1. monoclinic Li₃GaF₆: r2SCAN meta-GGA mean Bader charge (Li) 0.92 e, mean Bader charge (Ga) 2.20 e, mean Bader charge (F) -0.83 e
2. Rh₃Au₂Bi₈ [Cmmm, #65]: r2SCAN+rVV10 mean Bader charge (Rh) -0.55 e, mean Bader charge (Au) -0.60 e, mean Bader charge (Bi) 0.36 e
3. Sr₂Co₂O₅ [Pm, #6]: r2SCAN+U mean Bader charge (Sr) 1.61 e, mean Bader charge (Co) 1.53 e, mean Bader charge (O) -1.26 e
4. Mg2RhPd [Fm-3m]: r2SCAN meta-GGA mean Bader charge (Mg) 1.58 e, mean Bader charge (Rh) -1.66 e, mean Bader charge (Pd) -1.51 e
5. CrTiN2 [R-3m]: r2SCAN meta-GGA mean Bader charge (Cr) 1.55 e, mean Bader charge (Ti) 1.87 e, mean Bader charge (N) -1.71 e
6. Sc₄MgPdGa₂ [R3̄m, #166]: r2SCAN meta-GGA mean Bader charge (Sc) 1.41 e, mean Bader charge (Mg) 1.18 e, mean Bader charge (Pd) -1.96 e, mean Bader charge (Ga) -2.42 e
7. Cs6WCl12 [R-3]: r2SCAN+rVV10 mean Bader charge (Cs) 0.87 e, mean Bader charge (W) 2.44 e, mean Bader charge (Cl) -0.64 e
8. K2SnHCl5 [Cmc21]: r2SCAN+rVV10 mean Bader charge (K) 0.86 e, mean Bader charge (Sn) 1.33 e, mean Bader charge (H) 0.38 e, mean Bader charge (Cl) -0.69 e